{"compound": "Cu2SiTe2S", "space_group": "Cc", "method": "HSE06", "theoretical least direct gap [eV]": 0.76}
{"compound": "rhodium(III) oxide hydroxide (RhO(OH))", "space_group": "R3m", "method": "r2SCAN+rVV10", "theoretical least direct gap [eV]": 1.86}